| formula | case | method | remark | ¹⁷O isotropic hyperfine coupling constant [MHz] | principal value of A(¹⁷O) with the smallest magnitude [MHz] | intermediate-magnitude ¹⁷O A-tensor principal component [MHz] | principal ¹⁷O hyperfine coupling constant of largest magnitude [MHz] |
|---|---|---|---|---|---|---|---|
| amorphous InGaZnO4 (cooled at 270 K/ps) | O atom (neighbours Zn at 1.97 Å (which has 4 O), In at 2.18 Å (6 O), In at 2.21 Å (5 O), In at 2.27 Å (4 O); 2.56 Å from the defect) at an O vacancy holding one H (charge 0; as H on metal; the missing O was bonded to 2 In and 1 Ga; nearest metals In at 2.0 Å, Zn at 2.2 Å, Zn at 2.6 Å, Zn at 2.7 Å and Ga at 2.9 Å) | r2SCAN | not checked against measurements; a learned potential made the glass; it may ionize in a larger cell | -138 | -124 | -125 | -166 |
| amorphous In-Ga-Zn oxide (In:Ga:Zn = 1:3:6) | O atom (neighbours Ga at 1.86 Å (which has 3 O), Ga at 1.87 Å (4 O), Zn at 1.95 Å (5 O); 3.17 Å from the defect) at an O vacancy (charge +1; the missing O was bonded to 1 In, 1 Ga and 1 Zn; nearest metals Ga at 2.1 Å, In at 2.1 Å, Zn at 2.5 Å, Zn at 3.2 Å and Ga at 3.4 Å) | r2SCAN | not checked against measurements; a learned potential made the glass; this form is never the stable one in HSE06 | -55.6 | -49.1 | -49.4 | -68.2 |